At the rev-vdW-DF2 level, I* on Ru(0001) with 11.8 pre-adsorbed F* per nm² (1.02 nm² cell) shows a shortest bond from adsorbate I to surface Ru of 2.67 Å.